First-principles data

Within r2SCAN meta-GGA, Mn$_3$SiO$_8$ (Cmmm, No. 65) is found to have a computed electronic band gap of 1.02 eV.